Computed values

Ta2NbRu in Fm-3m by GGA-PBEsol -> product of λ and the phonons' mean square energy 124 meV², logarithmic mean energy of the phonons that couple 18.8 meV
L12 Cu3Au in Pm-3m by GGA-PBEsol -> product of λ and the phonons' mean square energy 38 meV², logarithmic mean energy of the phonons that couple 14.0 meV
Sr4SnSi3 in Pmm2 by GGA-PBEsol -> product of λ and the phonons' mean square energy 92 meV², logarithmic mean energy of the phonons that couple 16.0 meV
BaAu in Pnma by GGA-PBEsol -> product of λ and the phonons' mean square energy 21 meV², logarithmic mean energy of the phonons that couple 6.8 meV
pyrite-type PdAs2 by GGA-PBEsol -> product of λ and the phonons' mean square energy 50 meV², logarithmic mean energy of the phonons that couple 16.8 meV
Ba2Ga3Al in Cm by GGA-PBEsol -> product of λ and the phonons' mean square energy 48 meV², logarithmic mean energy of the phonons that couple 12.9 meV
SrCoSn3 in I4mm by GGA-PBEsol -> product of λ and the phonons' mean square energy 63 meV², logarithmic mean energy of the phonons that couple 11.3 meV
ThP in Fm-3m by GGA-PBEsol -> product of λ and the phonons' mean square energy 147 meV², logarithmic mean energy of the phonons that couple 16.1 meV